DFT results

1. half-Heusler TiNiSb: rev-vdW-DF2 magnetic moment 0.00 μB per atom